Relaxed structures from a DFT study of gaseous TaF5(NCMe); name: (acetonitrile)pentafluorotantalum

They can include metastable forms and fragments. An ion may have rearranged or come apart. Learned potentials proposed many of the starting structures.

The anion of TaF4(NCMe) (2 C, 4 F, 3 H, 1 N and 1 Ta atoms, charge -1, singlet), relaxed in ωB97X-D3(BJ):
11
pbc="F F F"
Ta 1.303 -0.156 0.72
F 2.63 -1.426 0.1
F 0.682 0.903 2.227
F 0.667 -1.708 1.705
F 2.67 1.216 0.661
C -1.793 0.191 -0.878
C -0.361 0.098 -0.457
N 0.682 0.254 -1.175
H -1.879 0.435 -1.943
H -2.304 0.953 -0.283
H -2.297 -0.76 -0.677
